Crystal; Symmetry; Functional; Result
Y4GaSe3; #221; DFT (r2SCAN); net magnetic moment μ 0.00 μB per atom
CuGeAs2; I-42d; r2SCAN+rVV10; specific surface energy of the easiest face in its most favourable termination 0.74 J m⁻²